Calculated properties

We ran hybrid DFT (HSE06) on Sr$_{2}$LiAgTe$_{2}$F$_{2}$ in P$\bar{4}$m2, #115 and found that its mixing enthalpy with respect to P4/nmm SrLiTeF and P4/nmm SrAgTeF is -6.754 meV per atom.